Computed values

We ran hybrid DFT (HSE06) on ordered Sn0.2Si0.3Ge0.5 in R3m and found that its mean electron mass is 0.14 electron masses.